Calculated properties

According to r2SCAN meta-GGA, amorphous Ta$_{5}$Si$_{2}$N$_{3}$ (remark: a learned potential made the glass; this method failed its lab check) has a total thermal conductivity (600 K) of 6.15 W/(m K).

At the r2SCAN meta-GGA level, amorphous Al64Si36 oxynitride with 9% N (remark: a learned potential made the glass) shows a formation energy of -2.851 eV/atom.

According to r2SCAN with HSE06's shift, amorphous Hf-Al-Zr-O (cation ratio Hf:Al:Zr = 60:20:20) (remark: a learned potential made the glass) has a calculated Tauc gap of 5.340 eV and a refractive index at 633 nm of 2.065.

According to a learned potential, amorphous Si$_{22.8}$Al$_{11.6}$Ti$_{1.8}$O$_{58}$N$_{5.7}$ has a density of 2.461 g/cm³, a number density of 72.319 atoms/nm³ and a mean coordination of the cations of 4.089.

According to r2SCAN+rVV10, amorphous Si76B24 oxynitride with 40% N (remark: a learned potential made the glass) has an electronic dielectric constant of 2.73 and a static dielectric constant of 5.03.

At the r2SCAN meta-GGA level, an interstitial carbon atom in amorphous InGaZnO$_{4}$ (site-averaged, E$_{F}$ at VBM, referenced to graphite) (remark: the same calculation in HSE06 failed its lab check; a learned potential made the glass; only 2 of 6 sites gave a value) shows a formation energy (charge +3) of -1.95 eV and a formation energy (charge +1) of 1.31 eV.

According to r2SCAN+rVV10, amorphous Hf58La34Sr8 oxide (remark: a learned potential made the glass) has a mean Born charge (Hf) of 4.75 e, a mean Born charge (La) of 4.18 e, a mean Born charge (O) of -2.50 e and a mean Born charge (Sr) of 2.59 e.

At the r2SCAN+rVV10 level, amorphous Si-doped Al$_{2}$O$_{3}$ (7 cation % Si) (remark: a learned potential made the glass; this method failed its lab check; its conductivities tend to be low) shows a Allen-Feldman thermal conductivity at 300 K of 1.54 W/(m K) and a thermal diffusivity at 300 K of 0.623 mm²/s.